Crystal & Symmetry & Functional & Lattice thermal conductivity along the most conductive direction at 300 K (r2SCAN) [W/(m·K)] \\
\hline
monoclinic GaAl$_2$N$_3$ & No. 8 & r2SCAN & 156.20 \\
double perovskite Ba$_2$InNbO$_6$ & - & r2SCAN & 5.61 \\
ZrSiO4 & I41/amd & r2SCAN & 24.16 \\
orthorhombic MgZr$_2$O$_5$ & No. 63 & r2SCAN & 10.37 \\